Calculated properties

| compound | space group | system | theory | remark | result |
|---|---|---|---|---|---|
| Si2N2O | Cmc2_1, no. 36 | Al–P complex (AlSi–PSi), charge -1, spin 1/2, about C1 symmetry, nucleus: N with 1 P at 1.71 Å and 2 Si at 1.73 to 1.74 Å, 1.71 Å from the atom with the most spin | HSE06 hybrid DFT | this charge is never the stable one | ¹⁴N A-tensor eigenvalue of smallest magnitude 13.2 MHz; intermediate-magnitude principal value of the ¹⁴N hyperfine tensor 13.4 MHz; largest-magnitude principal value of the ¹⁴N hyperfine tensor 17.6 MHz; core spin-polarisation contribution to the ¹⁴N Fermi contact term -0.84 MHz |
| MFM capacitor at V = 0 (film: Pca21 ZrO2 (001), both electrodes: TiN (111) with Ti termination) | - | 8 cation planes thick, rock-salt TiN strained to fit the film, abrupt single-domain model, polarization counted from cubic fluorite, with 1 O removed for each outermost cation at its top interface, polarized away from the top interface | r²SCAN+rVV10 | not checked against measurements; a band edge is near the Fermi level in r2SCAN+rVV10, so carriers may spill into the film | out-of-plane polarization at the film center normalized to the bulk value 77 % |
| (CH3)2NNH2* dissociation into N(CH3)2* and NH2* on I-precovered Mo(110) (5.3 I/nm²) | - | 1.12 nm² cell | RPBE//rev-vdW-DF2 | the barrier may be too high, as the path starts above the reactants' lowest state; the layer rearranges into a higher form than its reference, and a lower one may exist; any barrier to entering the layer is left out | ETS − E(gas-phase reactant) 1.47 eV |
| gaseous NiOI | - | name: iodooxonickel | G0W0@ωB97X-D3(BJ)//ωB97X-D3(BJ) | not checked against measurements | electron binding energy of occupied level 1, numbered downward from the highest with degenerate levels taken together 9.9 eV; electron binding energy of occupied level 2, numbered downward from the highest with degenerate levels taken together 9.9 eV; electron binding energy of occupied level 3, numbered downward from the highest with degenerate levels taken together 11.2 eV; electron binding energy of occupied level 4, numbered downward from the highest with degenerate levels taken together 11.4 eV; electron binding energy of occupied level 5, numbered downward from the highest with degenerate levels taken together 11.7 eV; electron binding energy of occupied level 6, numbered downward from the highest with degenerate levels taken together 11.9 eV |
| H-transfer step from adsorbed Co(CH2CHCH2)(CO)3 to the Co(0001) surface, Co(CH2CHCH2)(CO)3* → Co(CH2CHCH)(CO)3* + H* | - | - | harmonic transition-state theory on rev-vdW-DF2 | this method missed its lab check on barriers; it probably has a faster way to split | log10 of the reverse reaction rate per site in s⁻¹ at unit coverages and 300 °C 5.2; log10 of the reactive sticking probability at 300 °C 0.0 |
| an O vacancy near the interface of Al2O3 on Si(001) | - | 5.3 Å into the amorphous Al2O3 from interface 2, the lower (001) face of Si against Al2O3, at a site bonded to 3 Al | r2SCAN meta-GGA | one site in one model; one charge is only metastable; includes a wider rearrangement of the stack; not converged with the cell's size; a lower structure may be missing; the same calculation in HSE06 missed its lab check | energy of the +2/+1 charge transition level above the valence-band maximum of silicon 1.04 eV |
| GaN(0001) with 0.75 ML Cl (relative to top-layer Ga) | - | ligand transfer Cl* + Hacac → acac* + HCl, which hands acac to a top Ga atom (originally bonded to 3 N and 2 Cl), 1.05 nm² cell | rev-vdW-DF2//r²SCAN+rVV10 | not checked against measurements; includes a rearrangement after desorption; other bonds change too; the polar slab has an unscreened field | E_des(product) -0.41 eV |
| aqueous equilibrium [ScCl(H2O)5]²⁺ + Cl⁻ ⇌ [ScCl2(H2O)5]⁺ | - | - | r²SCAN-D4/SMD//B3LYP-D4 with no outer waters | the same calculation in ωB97M-V/SMD missed its lab check; the method's mean absolute error on like measurements is 10.1 log units | log10 of the stability constant at 25 °C 6.4 |